Calculations on Rh3 cluster adsorbed on clean TiC(100) (lowest flat-lying form) with r²SCAN+rVV10 yield a shortest Rh-Rh distance within the cluster of 2.58 Å, a shortest distance to a surface C atom of 1.85 Å, a net Bader charge on the cluster of -0.76 e, a net Hirshfeld spin moment on the cluster of 0.0 μB and an adhesion energy against the free cluster frozen in this shape (positive if bound) of 10.26 eV.

Calculations on the aqueous conversion of [Sc(C5H7O2)(H2O)5]²⁺ (capped trigonal prismatic, singlet, ligand bound by 2 carbonyl O) to [Sc(C5H7O2)(H2O)4]²⁺ (octahedral, singlet, ligand bound by 2 carbonyl O) (balanced by liquid water; ligand, in any protonation state: acetylacetonate) with ωB97M-V/SMD//B3LYP-D4 with no outer waters (remark: not checked against measurements) yield a standard Gibbs energy change at 25 °C of -2.7 kJ/mol.

Calculations on the Ru vacancy on Al-terminated Os2Al3-type Ru2Al3(101) (ideal cut, lowest-energy termination) with RPBE (remark: not checked against measurements; its lowest form is Al vacancy plus Al on Ru's site; this ideal face wouldn't be stable in equilibrium; uses lower magnetic states in which it wasn't relaxed) yield an effective formation energy (against the bulk, stoichiometric crystal at 300 °C) of 0.99 eV.

Calculations on the gas-phase dissociation SiF2(NHMe) → SiF(NHMe) + F with PBE0-D3(BJ)//ωB97X-D3(BJ) (remark: not checked against measurements) yield a bond dissociation energy at 0 K of 4.50 eV.

With DFT (r2SCAN), we obtain for WSi2 in I4/mmm (C11b structure, in tension along [100], other stresses relaxed) (remark: past the first instability in r2SCAN) a strain energy (at 15% tensile strain) of 289.9 meV/atom, a strain energy (at 15.7% tensile strain) of 311.0 meV/atom, a strain energy (at 16.2% tensile strain) of 329.9 meV/atom, a strain energy (at 16.9% tensile strain) of 349.6 meV/atom and a strain energy (at 17.5% tensile strain) of 368.5 meV/atom.

Calculations on a Zn atom (bonded to 2 C, and to 2 Ru of the surface) of intact adsorbed ZnMe2 on bare RuAl (110) substrate (coverage 1.00 per nm²) with r²SCAN+rVV10 (remark: at best metastable, as a reacted form is lower) yield a bond length Zn-C of 1.99 Å, a bond length Zn-Ru (to the surface) of 2.50 Å and a height above the adsorbate-free surface's top heavy atom of 2.1 Å.

Calculations on an O atom (bonded to 1 In, 2 Ga and 1 Zn; 2.60 Å from the defect) at interstitial H (charge -1; as H on metal; nearest metals Zn at 1.7 Å, Ga at 1.9 Å, Ga at 2.5 Å, Ga at 2.8 Å and Zn at 3.1 Å) in amorphous In-Ga-Zn oxide (In:Ga:Zn = 1:2:1) with LAK on r²SCAN geometries (remark: such values missed their lab check; a learned potential made the glass; usually not the lowest form at this charge; includes a lasting rearrangement of the glass) yield a quadrupole coupling C_Q of ¹⁷O of 1.26 MHz.

With rev-vdW-DF2, we obtain for the reaction 3 Al(CH3CH(CH2)CH3)3(g) + Sc(N(CH3)2)3(g) → Al3Sc(s) + 9/2 CH3CH(CH3)CH3(g) + 9/2 CH3C(CH2)CH3(g) + 3 CH3NCH2(g) + 3/2 H2(g) (remark: this method missed its lab check, putting depositions too far uphill) an electronic reaction energy of 2.56 eV, a reaction free energy with each gas at 1 bar (200 °C) of -4.70 eV, a reaction free energy with each gas at 1 bar (300 °C) of -6.06 eV and a reaction free energy with each gas at 1 bar (400 °C) of -7.41 eV.

With B2GP-PLYP-D3(BJ)//ωB97X-D3(BJ), we obtain for the gas-phase dissociative electron attachment e⁻ + Hmmp → CH3OCHC(CH3)2OH + H⁻ (parent molecule: 1-methoxy-2-methyl-2-propanol) (remark: not checked against measurements) a thermochemical threshold energy at 0 K of 3.49 eV.

Calculations on AlCl3 adsorbed on GaN(0001), with H on three in four of the top Ga atoms (coverage 0.95 per nm², intact) with rev-vdW-DF2//r²SCAN+rVV10 (remark: not checked against measurements; partly dissociated, with a bond stretched by over 18%; the slab has an unscreened polarization field; counts from the monomer, though the vapour can be largely dimers; a bond of the surface opens) yield an adsorption energy (negative if bound) of -2.00 eV.

Calculations on the reaction O-H* + HfI4 → O-HfI3* + HI at a full inhibitor layer of bis(dimethylamino)dimethylsilane (bound by SiMe2(NMe2)2 + H* → SiC4H12N* + C2H7N; 2.1 per nm²) on amorphous SiO2 film surface with an areal OH density of 4.1/nm² (1.45 nm² cell, gas at 10 Pa) with transition-state theory on rev-vdW-DF2//r²SCAN+rVV10 (remark: not checked against measurements; one patch of a glass that a learned potential made; the slab has a lower form; with estimated vibrations) yield a Arrhenius activation energy of the reaction from the adsorbed state (250 °C) of 0.49 eV, a log10 of the rate constant of the reaction from the adsorbed state in s⁻¹ (250 °C) of 8.4, a log10 of the reverse rate constant in s⁻¹ (250 °C) of 10.7 and a log10 of the reaction probability per collision (250 °C) of -7.5.

With RPBE on r²SCAN+rVV10 geometries, we obtain for a (001)-oriented ferroelectric BaTiO3 film (P4mm) sandwiched between short-circuited TiC(001) electrodes (17 cation planes thick, ending in TiO2, rock-salt TiC strained to fit the film, abrupt single-domain model) (remark: not checked against measurements; the electrode is strained by up to 8.2%; carriers spilled into the film in r2SCAN+rVV10, so barriers and fields reflect a pinned band edge, not the interface) an out-of-plane electric field in the film (negative if it opposes the polarization) of -2.3 MV/cm.

With r²SCAN + Boltzmann transport with a constant mean free path, we obtain for Sr2Bi3 in Pnna (r2SCAN structure, axes c < b < a) (remark: not checked against measurements; without dispersion, so weakly bound layers or chains may lie too far apart) a transverse orbital magnetoresistance Δρ/ρ (averaged over three axes, with field times mean free path at 100 T nm) of 3.5 %, a transverse orbital magnetoresistance Δρ/ρ (averaged over three axes, with field times mean free path at 1000 T nm) of 130 %, a longitudinal orbital magnetoresistance Δρ/ρ (averaged over three axes, with field times mean free path at 100 T nm) of 1.0 % and a longitudinal orbital magnetoresistance Δρ/ρ (averaged over three axes, with field times mean free path at 1000 T nm) of 9.3 %.

Calculations on tetrakis(dimethylamido)hafnium adsorbed on a full inhibitor layer of (dimethylamino)trimethylsilane (bound by SiMe3(NMe2) → SiC5H14N* + ½ H2; 1.9 per nm²) on pristine Ru(0001) (1.57 nm² cell) with r²SCAN+rVV10 (remark: not checked against measurements) yield a molecular adsorption energy (negative if bound) of -0.71 eV.

With DD-r²SCAN, we obtain for Si on Al's site next to a vacancy of Al in alpha-Al2O3 in R-3c (in its lowest form at each charge) (remark: the supercell may bias an open shell's anisotropy; not checked against measurements) a slope of the formation energy with tensile biaxial strain in the (001) plane (charge 0) of 82 meV/%, a slope of the formation energy with tensile strain under uniaxial stress along [100] (charge 0, minimum over orientations) of 13 meV/% and a slope of the formation energy with tensile strain under uniaxial stress along [100] (charge 0, maximum over orientations) of 42 meV/%.

Calculations on a shorted capacitor of polar (Pca21) Hf0.5Zr0.5O2 (001) between Mo(110) electrodes (8 cation planes thick, ordered alloy, bcc Mo strained to fit the film, abrupt single-domain model, polarization counted from cubic fluorite, with 1/2 F added for each outermost cation at its top interface, polarized toward the top interface, planes counted from the interface that the polarization points away from) with r²SCAN+rVV10 (remark: not checked against measurements) yield an out-of-plane polar cation-anion offset in cation plane 2 of 0.28 Å, an out-of-plane polar cation-anion offset in cation plane 3 of 0.30 Å, an out-of-plane polar cation-anion offset in cation plane 4 of 0.30 Å, an out-of-plane polar cation-anion offset in cation plane 5 of 0.30 Å, an out-of-plane polar cation-anion offset in cation plane 6 of 0.31 Å and an out-of-plane polar cation-anion offset in cation plane 7 of 0.30 Å.

With HSE06 on r²SCAN+rVV10 geometries, we obtain for the polar Pca2₁ phase of Hf0.5Zr0.5O2 with 6.25 cat.% Al and compensating vacancies on 1.56% of O sites (clamped to the polar phase's (001) plane at -3% biaxial strain, in its own lowest orientation, one quasi-random Hf15Zr15Al2O63 cell) (remark: not checked against measurements) a theoretical band gap (counting any defect levels) of 5.16 eV.

Calculations on Si on Co's site paired with one Co vacancy in CoSi in P213 with DFT (PBEsol) (remark: the same calculation in r2SCAN missed its lab check on diffusion in compounds) yield a migration barrier of 3.31 eV and an activation energy of diffusion, formation plus migration (stoichiometric crystal at 300 °C) of 8.60 eV.

Calculations on the polar Pca2₁ phase of ZrO2 with 3.12 cat.% Ba and compensating vacancies on 1.56% of O sites ((111) film at 0% biaxial strain, one quasi-random Zr31BaO63 cell, uniform polarization reversal with the polar and spacer layers swapping roles) with r²SCAN+rVV10 yield a volume per cation site (at the transition state) of 34.35 Å³ and a theoretical band gap (at the transition state) of 4.27 eV.

Calculations on P on O's site in rutile GeO2 in P42/mnm with DFT (r2SCAN) yield a Bader charge of the P atom (defect charge +5) of 2.35 e, a Bader charge of the P atom (defect charge +3) of 1.35 e, a Bader charge of the P atom (defect charge 0) of -0.38 e and a Bader charge of the P atom (defect charge -1) of -0.58 e.

With DD-RSH-CAM, we obtain for Pb_Mg in MgO in Fm-3m (remark: a charge may not be stable) a zero phonon line (hole capture at charge +1) of 4.45 eV, a relaxation energy (hole capture at charge +1) of 1.53 eV, a mean phonon energy (hole capture at charge +1) of 78 meV, a lower bound on the Huang Rhys factor (hole capture at charge +1) of 19.6, a classical barrier to nonradiative capture (hole capture at charge +1) of 1.40 eV and an emission peak if radiative (hole capture at charge +1) of 2.93 eV.

Calculations on [SiO2(OH)2]²⁻ + C6H8O7 ⇌ [Si(C6H5O7)(OH)3]²⁻ + H2O in water (ligand, in any protonation state: citrate) with ωB97M-V/SMD//B3LYP-D4 with 12 explicit outer waters (remark: not checked against measurements, and ωB97M-V/SMD's mean absolute error on binding constants is 1.8 log units) yield a log10 of the equilibrium constant at 25 °C of 13.9 and a standard Gibbs energy of reaction at 25 °C of -79.6 kJ/mol.

Calculations on Nb_C in C in Fd-3m (charge +1, Nb relaxed off the site) with hybrid DFT (HSE06) (remark: from a small supercell, whose images affect the defect strongly) yield a distance from Nb to C (the 3 nearest C among the neighbors of Nb and of its starting site) of 1.82 Å, a stretching force constant between Nb and C (the 3 nearest C among the neighbors of Nb and of its starting site) of 38.7 eV/Å², a distance from Nb to C (the 4th nearest C among the neighbors of Nb and of its starting site) of 2.11 Å and a stretching force constant between Nb and C (the 4th nearest C among the neighbors of Nb and of its starting site) of 14.6 eV/Å².

Calculations on the reaction Rh(cyclo[CCHCHCHCH])(CO)2* → Rh(CO)2* + cyclo[CCHCHCHCH]* on Si-terminated MnP-type RhSi(011) (axes b < a < c) with RPBE//rev-vdW-DF2 (remark: this method puts whole depositions too far uphill) yield a reaction energy (each species adsorbed separately) of -0.36 eV.

With rev-vdW-DF2//r²SCAN+rVV10, we obtain for the reaction [C4H9S]* + MoO2Cl2 → Cl* + [C4H9S]MoO2Cl at a full inhibitor layer of butanethiol (bound by BuSH + OH* → C4H9S* + H2O; 4.1 per nm²) on amorphous WO3 with an OH density of 4.1 nm⁻², as a model of native W oxide (1.46 nm² cell) (remark: not checked against measurements; one patch of a glass that a learned potential made) a reaction energy (from the separated reactants to the adsorbed products) of -0.35 eV.

With hybrid DFT (HSE06), we obtain for C_Al in w-AlN (charge +2, spin 1/2, about Cs symmetry, nucleus: Al with 4 N at 1.85 to 2.04 Å, 5.15 Å from the atom with the most spin, mean of 2 alike) a quadrupole coupling eQVzz/h of ²⁷Al of 12.5 MHz, a field-gradient asymmetry η of 0.26 and a net spin on the atom (in its Voronoi cell) of 0.000 electrons.

Calculations on chlorine on the Ni sublattice at the Σ3 (111)[1-10] symmetric tilt grain boundary in NiAl with the CsCl structure (7.04 solute atoms per nm²) with LAK + Landauer transport (remark: the same calculation in r2SCAN missed its lab check on pure metals' clean boundaries; the solute changed the boundary's structure; the solute may have parted the grains; may not be converged) yield a specific resistance added to the clean boundary's of 16.0 fΩ m², a specific resistance of 16.8 fΩ m², a mean electron reflection probability of 94.8 % and a Landauer conductance per area of 0.05652 ×10¹⁵ S/m².

With r²SCAN+rVV10, we obtain for P21/c HfO2 with 6.25% of the cations replaced by Al and 6.25% by Ta (clamped to the polar phase's (001) plane at -2% biaxial strain, in its own lowest orientation, one quasi-random Hf28Al2Ta2O64 cell) an effective coordination number of O of 3.3 and a mean bond length of O of 2.089 Å.

Calculations on gaseous Si(OMe)3(OPh)⁺ (doublet, cation of: trimethoxy(phenoxy)silane) with ωB97X-D3(BJ) yield a shortest Si-O distance (center to ligand) of 1.597 Å, a longest Si-O distance (center to ligand) of 1.737 Å, a smallest O-Si-O angle of 100 degrees and a largest O-Si-O angle of 118 degrees.

With DFT (PBEsol), we obtain for a pair of C11b MoSi2(110) leads with 7.1 × 10¹⁴ atoms cm⁻² of S between them (listed from the bottom up, close-packed rows parallel) (remark: the same calculation in r2SCAN missed its lab check; an idealized interface) a work of separation (at the weakest cut) of 0.69 J/m².

Calculations on the gas-phase dissociation AlMe2 → AlMe + CH3 with r²SCAN-D4//ωB97X-D3(BJ) (remark: not checked against measurements) yield a bond dissociation energy at 0 K of 2.00 eV.

Calculations on a surface O atom (bonded to 3 Ti; accepting an H bond from N; 0.1 Å below the adsorbate-free surface's top heavy atom) beside reacted N2H4 (turned into H5N2 (with H from the slab, with no bond to the surface)) on TiN(111) with a complete O monolayer at the would-be N positions and 1/3 ML of H bound to O (coverage 1.08 per nm²) with r²SCAN on r²SCAN+rVV10 geometries (remark: an idealized termination; other products may be lower) yield a Bader charge of O (ground state) of -1.27 e and a Bader charge of O (with the core hole, counting its charge) of -0.83 e.